Simulation summary

compound, case, functional, remark, energy relative to AcBbA BcCaB stacking [meV per unit cell], interlayer spacing between the facing atomic planes [Å]
bilayer of α-In2Se3-type In2S3 (fourfold side down) on α-In2Se3-type In2S3 (fourfold side up) in AcBbA AbBcA stacking, "+4% equibiaxial strain, bottom-up stacking notation, uppercase anions", r²SCAN+rVV10, not checked against measurements, 115.22, 3.853